First-principles data

* CsRbMgMnF6 (Pmmm): r2SCAN mean Cs–neighbor distance (12 nearest neighbors) 2.993 angstrom